- Ca1 Cl2 (space group Fm-3m): vdW-DF-cx crystallographic density Dx 2.51 g/cm^3; vs expt.: Ca1 Cl2 (hydrophilite, Pnnm): density 2.152 g/cm³ (given as specific gravity)
- Be1 F6 Pd1 (space group C2): r2SCAN crystallographic density Dx 3.48 g/cm^3, energy above the lowest-energy combination of other phases 49 meV atom⁻¹, energy of cohesion 3.76 eV per atom
- Br3 Sc1 (space group P6_3/mmc): r2SCAN+D4 crystallographic density Dx 3.29 g/cm^3, energy above the lowest-energy combination of other phases 122 meV atom⁻¹; vs expt.: Br3 Sc1 (R-3): density 3.93 g/cm³
- GdSiTe3 (space group R-3): r2SCAN+rVV10 crystallographic density Dx 5.62 g/cm^3, energy of cohesion 4.19 eV per atom